## rhombohedral Be$_5$O$_4$S (R3m, rhombohedral)
HSE results
calculated widest gap in the density of states around E$_F$: 1.823 eV
calculated occupied-unoccupied gap: 1.823 eV

## Mo4S4SeTe3 (Pm), neutral Te vacancy (site 3 of 3), 24-atom cell, from the pure elements
PBE+D3(BJ) results
E$_{form}$: 2.36 eV

## Sn3SSe5 (R3), sheet, 1 layer
PBE+D3(BJ) results
enthalpy of formation: -0.31 eV/atom

## trigonal gallium aluminum antimonide GaAl$_2$Sb$_3$ (P3m1, trigonal)
HSE06@PBE results
calculated electronic band gap: 0.95 eV

## AuCu3-type YSn$_3$, (111) face, 10.7 Å thick film
DFT-LDA results
specific surface energy: 0.56 J/m2

## cubic potassium hydride (Fm$\bar{3}$m, cubic), (110) face, 11.9 Å thick film
LAK results
ionization potential: 3.66 eV

## trigonal SiGe$_{11}$ (P3m1, trigonal)
GGA-PBE results
lattice constant a: 4.050 Å
lattice constant c: 20.00 Å

## orthorhombic gallium aluminum arsenide GaAl$_5$As$_6$ (Pmm2, orthorhombic), neutral antisite As on the Al sublattice (site 3 of 3), 24-atom supercell
GGA-PBEsol results
calculated occupied-unoccupied gap: 0.056 eV

## trigonal In$_2$CS (P3m1, trigonal)
GGA-PBEsol results
wavenumber of the lowest-lying optical phonon at the Brillouin zone centre (negative if imaginary): 65.26 1/cm

## ScTaO4 (Pc)
GGA-PBE results
atomic volume: 11.2 Å³/atom

## monoclinic W$_3$GeSi$_5$ (Cm, monoclinic), Ga at the Si position (site 1 of 5), 1-in-15 replacement
r²SCAN results
near-Fermi-level density of states (DOS, window half-width ≈ 0.4 eV): 0.160 states/eV per atom

## Ag2In3, (0001) film, about 12 Å thick, with Sn for the outermost In
r²SCAN+rVV10 results
remark: doubtful
near-Fermi-level density of states (DOS, window half-width ≈ 0.2 eV): 0.276 states/eV per atom